Calculated properties

Calculations on AlKSeTe [I2₁2₁2₁, orthorhombic] (uniaxial [010] strain of +3.6%) with PBEsol yield a theoretical band gap of 2.21 eV.
Calculations on the lead cadmium tin selenide PbCdSnSe₃ [P3m1, trigonal] (in the unit cell of PbCdSnS₃) with HSE06 (remark: doubtful) yield a theoretical band gap of 0.33 eV.